Computed values

Within PBE, tetragonal TiHfPb2O6 (space group P4mm, no. 99) is found to have a directionally averaged hole effective mass (harmonic mean) of 0.572 mₑ.
monoclinic Zn2CdMgSi2O8 (space group C2, no. 5) (under biaxial strain of -1% in the (010) plane) was studied in WC, where its theoretical minimum direct energy gap equals 2.760 eV.